Computed values

formula, space group, case, theory, remark, result, expt.
Be1 Cd3 S2 Se2, "R3m, rhombohedral", -, DFT (PBEsol), -, softest optical mode frequency at q = 0 (negative if unstable) 28.78 cm⁻¹, -
As1 Cd2 I1, "I-42d, tetragonal", at 1 GPa, hybrid DFT (HSE06), -, softest optical mode frequency at q = 0 (negative if unstable) 27.41 cm⁻¹, -
Cl6 In2 La1 Rb1, "R3, rhombohedral", ε_biax = +1.6% in the (10-10) plane, DFT (r2SCAN), -, softest optical mode frequency at q = 0 (negative if unstable) 32.18 cm⁻¹; average ε_∞ 3.049; directionally averaged long-wavelength refractive index 1.746, -
P2 Se1, "P21/m, monoclinic", ε_biax = +0.75% in the (001) plane, r²SCAN+D3(BJ), -, softest optical mode frequency at q = 0 (negative if unstable) 79.43 cm⁻¹, -
Cs1 H2 Na1, "R3m, rhombohedral", -, MACE-MPA-0 (machine-learned potential), -, softest optical mode frequency at q = 0 (negative if unstable) 50.16 cm⁻¹, -
Nb2 S2 Se4 Ta1, "P3m1, trigonal", -, rVV10, -, softest optical mode frequency at q = 0 (negative if unstable) 21.15 cm⁻¹, -
rock-salt gallium telluride, "Fm-3m, cubic", +2.25% shear deformation between [001] and [110], HISS, -, softest optical mode frequency at q = 0 (negative if unstable) 55.22 cm⁻¹, -
indium antimonate, "F-43m, cubic", -, vdW-DF2, -, softest optical mode frequency at q = 0 (negative if unstable) -158.2 cm⁻¹, -
Al2 La2 Se1, "R-3m, rhombohedral", -, PET-MAD-S 1.6 (machine-learned potential), -, softest optical mode frequency at q = 0 (negative if unstable) 81.43 cm⁻¹, -
Ag1 La2 Zn3, "Cm, monoclinic", -, SevenNet-l3i5 (machine-learned potential), -, softest optical mode frequency at q = 0 (negative if unstable) 35.07 cm⁻¹, -
CuAu-ordered copper indium sulfide, -, ε_biax = +0.5% in the (001) plane, hybrid DFT (HSE06), -, softest optical mode frequency at q = 0 (negative if unstable) 68.76 cm⁻¹, -
Co1 Ir1 Mo2 Ru2 Si6, "Fmm2, orthorhombic", +2.4% shear deformation between [010] and [001], DFT (r2SCAN), -, softest optical mode frequency at q = 0 (negative if unstable) 120.8 cm⁻¹, -
Mg2Cd3S4Se, R3m, -, hybrid DFT (HSE06), -, softest optical mode frequency at q = 0 (negative if unstable) 29.36 cm⁻¹, -
chalcostibite copper antimony disulfide, -, +2.4% [100] uniaxial strain, hybrid DFT (HSE06), -, softest optical mode frequency at q = 0 (negative if unstable) 35.53 cm⁻¹, -
Ag5 La1, "F-43m, cubic", -, PET-OMat-S (machine-learned potential), -, softest optical mode frequency at q = 0 (negative if unstable) 50.51 cm⁻¹, -
Cd4S3Te, Cm, -0.5% uniaxial strain along [100], PET-OMAD-S (machine-learned potential), -, softest optical mode frequency at q = 0 (negative if unstable) 27.72 cm⁻¹, -
La1 Pd2 Sr1, "P4/mmm, tetragonal", -, PET-MAD-S 1.6 (machine-learned potential), -, softest optical mode frequency at q = 0 (negative if unstable) 50.45 cm⁻¹, -
wurtzite aluminum nitride, "P63mc, hexagonal", +0.75% shear deformation between [0001] and [1-100], DFT (r2SCAN), -, softest optical mode frequency at q = 0 (negative if unstable) 249.8 cm⁻¹; average κ_L at 300 K 335.1 W/(m·K); lattice thermal conductivity perpendicular to the c axis at 300 K 349.2 W/(m·K); c-axis lattice thermal conductivity at 300 K 307.0 W/(m·K); direction-averaged lattice contribution to the thermal conductivity at 300 K with every element isotopically pure 335.5 W/(m·K), "unstrained AlN (P63mc): thermal conductivity 180 W/(m K) (ceramic, sintered); unstrained AlN (hexagonal, P63mc): thermal conductivity 285 W/(m K)"
O1-nickel dioxide, -, -0.8% [1-100] uniaxial strain, vdW-DF2, doubtful: it relaxed to a cell whose proportions differ from the given one's by over 8%, softest optical mode frequency at q = 0 (negative if unstable) 454.8 cm⁻¹, -
Cu1 Li1 Sc2 Te4, "I-42m, tetragonal", -, DFT (PBEsol), -, softest optical mode frequency at q = 0 (negative if unstable) 34.60 cm⁻¹; average ε_∞ 8.004; directionally averaged long-wavelength refractive index 2.829, -
Al6 Ga3 Hf2 Zr1, "Fmmm, orthorhombic", ε_biax = +1.6% in the (001) plane, hybrid DFT (HSE06), -, softest optical mode frequency at q = 0 (negative if unstable) 69.93 cm⁻¹, -
TiFeNiAl, F-43m, "+4.5% biaxial strain in the (001) plane, other dimensions held", DFT (r2SCAN), doubtful, softest optical mode frequency at q = 0 (negative if unstable) 175.6 cm⁻¹, -
Cd1 F6 K1 Y1, "P312, trigonal", -, DFT (r2SCAN), -, softest optical mode frequency at q = 0 (negative if unstable) 53.48 cm⁻¹; average ε_∞ 2.004; directionally averaged long-wavelength refractive index 1.416; birefringence n_∥ − n_⊥ relative to the optic axis -0.067, -
In1 Rh1 Sc4, "P4/mmm, tetragonal", -, DFT (r2SCAN), -, softest optical mode frequency at q = 0 (negative if unstable) 79.06 cm⁻¹, -
rock-salt indium monotelluride, -, +3% shear deformation between [001] and [110], hybrid DFT (HSE06), -, softest optical mode frequency at q = 0 (negative if unstable) 76.64 cm⁻¹, -
Mg5 S1 Se4, "Immm, orthorhombic", -, DFT (r2SCAN), -, softest optical mode frequency at q = 0 (negative if unstable) 96.93 cm⁻¹; average κ_L at 300 K 6.270 W/(m·K); direction-averaged lattice contribution to the thermal conductivity at 300 K with every element isotopically pure 6.366 W/(m·K), -
Sc2ZnAl3, R-3m, "+1.5% biaxial strain in the (0001) plane, other dimensions held", DFT (PBEsol), -, softest optical mode frequency at q = 0 (negative if unstable) 109.9 cm⁻¹, -
Nb4 Ta3, "I4/mmm, tetragonal", ε_biax = +0.75% in the (110) plane, DFT (r2SCAN), -, softest optical mode frequency at q = 0 (negative if unstable) 33.40 cm⁻¹, -
Mo7 Ti1, "P4/mmm, tetragonal", ε_biax = -1% in the (001) plane, DFT (PBEsol), -, softest optical mode frequency at q = 0 (negative if unstable) 158.8 cm⁻¹, -
Ba2Pd3, Immm, on the lattice of Sr2Pd3, DFT (r2SCAN), -, softest optical mode frequency at q = 0 (negative if unstable) 70.12 cm⁻¹, -
zinc aluminum selenide, "I-42m, tetragonal", ε_biax = +1% in the (110) plane, hybrid DFT (HSE06), -, softest optical mode frequency at q = 0 (negative if unstable) 91.02 cm⁻¹, -
Cd1 Hg5 S4 Te2, "P3m1, trigonal", +2% [11-20] uniaxial strain, DFT (PBEsol), -, softest optical mode frequency at q = 0 (negative if unstable) 14.62 cm⁻¹, -